First-principles data

At the ωB97X-D3(BJ) level, Al(CH3)2Cl + HBr → Al(CH3)BrCl + CH4 (gas-phase protonolysis) shows a ΔS_rxn at 298 K and 1 bar of -9.6 J/(mol K) and a ZPE contribution to the enthalpy of reaction of 12.1 kJ mol⁻¹.